First-principles data

## orthorhombic KH2NiPO5(100) surface (Pmn21, No. 31), 11.0 Å slab
LDA results
ionization potential (IP): 5.10 eV

## orthorhombic AlSr2BaO (Pmmm, No. 47), neutral O vacancy defect (VO), 30 atoms/cell
PBEsol results
density of states within about 0.4 eV of the Fermi energy: 0.749 states/eV per atom